DFT results

We ran LAK ΔSCF on r2SCAN geometries on the O atom (of those within 4 Å) whose 1s level changes most at an O vacancy (charge 0) in amorphous In-Ga oxide (In:Ga = 1:5) (remark: not checked against measurements; a learned potential made the glass; some sites include a lasting rearrangement of the glass) and found that its mean O 1s binding energy of 32 sites minus that of all O atoms in the defect-free film is -0.17 eV, its O 1s core-level binding energy shift relative to the O average in the defect-free film (minimum over 32 sites) is -1.39 eV, its O 1s BE shift vs. the defect-free film's O mean (highest of 32 sites) is 1.03 eV, its O 1s ΔBE spread (1σ over 32 sites) is 0.59 eV, its avg. ΔBE(O 1s) (4 sites bonded to 2 Ga, vs. mean O BE of the defect-free film) is -1.09 eV and its avg. ΔBE(O 1s) (15 sites bonded to 3 Ga, vs. mean O BE of the defect-free film) is 0.13 eV.

We ran HSE06-D3(BJ)//r2SCAN+rVV10 on the ligand transfer F* + AlCl(CH3)2 → Cl* + AlF(CH3)2, which hands Cl to a top In atom (originally bonded to 3 O and 3 F) on fluorinated bixbyite In₂O₃(111) with 3.4 F/nm² (in-plane supercell area: 1.78 nm2) (remark: not checked against measurements) and found that its energy of the lowest-energy bound state located relative to the separated reactants is -3.13 eV and its ΔE_r from the lowest-energy bound state found to the separated products is 2.41 eV.